DFT (LDA) predicts that LaScGeO5 (C2/c, monoclinic) has a computed widest gap near the Fermi level of 3.843 eV and a computed gap between filled and empty levels of 3.843 eV.

DFT-HSE06 gives the Zr4ZnInC2 (11-20) surface (P-6m2, hexagonal) (thickness t = 5.0 Å) a work function of 3.24 eV.

DFT-PBEsol gives the (101) surface of SrRh2As2 (I4/mmm) (19.1 Å film) a density of states within about 0.2 eV of the Fermi level of 0.504 states/eV per atom.

DFT-r2SCAN gives the neutral Al vacancy (VAl) (site 1 of 2) in Al2TaNbO8 (Cm, monoclinic) (supercell of 36 atoms) a computed widest gap near the Fermi level of 3.128 eV and a computed gap between filled and empty levels of 0.580 eV.